DFT results

With PW91, we obtain for the (11-20) face of Al2PAs (R3m) (5.9 Å slab) (remark: doubtful: it includes the strain energy of another functional's geometry) a surface energy of 0.89 J/m². With hybrid DFT (HSE06), we obtain for the (001) face of rocksalt AgCl (Fm-3m) (11.2 Å slab) a calculated band gap of 2.63 eV. Experimentally, bulk AgCl (Fm-3m) has a band gap of 3.2 eV (298 K). With DFT-PBEsol, we obtain for WC-type MoN a lattice constant a of 2.846 Å, a lattice constant c of 2.827 Å, a density of 9.207 g/cm³, a mean distance to the nearest neighbour of 2.168 Å and a shortest distance between two atoms of 2.168 Å. When MoN (P-6m2) is measured, a = 2.86, c = 2.804 Å (WC type). When MoN (hexagonal) is measured, the density is 9.18 g/cm³ (theoretical (full) density). Calculations on a neutral vacancy on the In sublattice (site 1 of 2) in AlGa3In2P6 (P1) (24-atom supercell, referenced to the pure elements) with MACE-MPA-0 (machine-learned potential) yield a formation energy of 2.64 eV. Calculations on a neutral native Zr interstitial in ZrO2 (Pbcn) (24 atoms per supercell) with DFT-PBE yield a largest shift of a host atom of 0.249 Å. With DFT-PBE, we obtain for InScO3 (R32) a volume of 12.5 Å³ per atom. With DFT (r2SCAN), we obtain for the (010) surface of WGeSi (Cmcm) (8.1 Å film) a work function of 4.45 eV. Calculations on the (11-20) face of B2PSb (P3m1) (3.5 Å slab) with SevenNet-0 (machine-learned potential) yield a surface energy of 0.67 J/m². With DFT-PBE, we obtain for the (010) face of PtOsO4 (Cmmm) (9.7 Å slab) a surface energy of 0.87 J/m². Calculations on the (110) face of Heusler AlNi2Mn (6.1 Å slab) with PET-OMat-S (machine-learned potential) yield a surface energy of 1.77 J/m². Calculations on KFeCl4 (P21/c) with MACE-MPA-0 (machine-learned potential) yield a shear modulus (Hill average) of 3.84 GPa, a Young's modulus (Hill average) of 10.19 GPa and a Poisson's ratio (Hill average) of 0.326. With DFT-PBE, we obtain for the (001) surface of B20 RhGe (P213) (12.1 Å film) a work function of 4.48 eV. Calculations on the (11-20) face of AlInPAs (P3m1) (4.1 Å slab) with PBE+D3 yield an ionization potential of 5.70 eV. Calculations on Bi substituting for Sn (site 2 of 2) in Sn2GeSiO8 (Cmm2) (1 in 4) with PBE+D3(BJ) (remark: doubtful: it includes the strain energy of another functional's geometry) yield a substitution energy of 3.04 eV. Calculations on the (11-20) surface of MgCdS2 (P3m1) (12.2 Å film) with DFT-PBEsol yield a calculated smallest direct gap of 2.284 eV. Calculations on the (10-10) face of wurtzite GaSb (11.2 Å slab) with WC yield an ionization potential of 4.51 eV. Experimentally, GaSb (F-43m) has an ionisation energy of 4.76 eV.